Compound & Case & Method & Remark & Result \\
\hline
bare rutile TiO2(110) & surface Ti atom (bonded to 5 O, and to C of the adsorbate; 0.9 Å below the adsorbate-free surface's top heavy atom) beside the adsorbed product of the step InMe3 → InMe2* + Me*, coverage 0.87 per nm² & r²SCAN ΔSCF on r²SCAN+rVV10 geometries & its lab check passed, but had no case like this; the product may have lower forms; less sure for a transition metal in a compound & Ti 2p3/2 CLS in the initial-state approximation, relative to the substrate peak -0.48 eV \\
AlN(0001) with a 3:4 ratio of adsorbed F to top-layer Al & Ti atom (bonded to 4 Cl, and to 2 F of the surface) of intact adsorbed TiCl4, adsorbate coverage of 1.00 per nm² & r²SCAN ΔSCF on r²SCAN+rVV10 geometries & not checked against measurements; the slab has an unscreened polarization field; a bond of the surface opens; less sure for a transition metal in a compound & Ti 2p3/2 initial-state shift vs. Ti bound to 4 Cl in TiCl$_4$(g) 1.33 eV \\